formula  space group  theory  heat of formation [eV per atom]
ordered In$_{0.5}$Ga$_{0.5}$As  No. 156  PET-OMat-S (machine-learned potential)  -0.25
C$_{14}$H$_{26}$PdO$_6$  No. 2  r2SCAN+rVV10  -0.37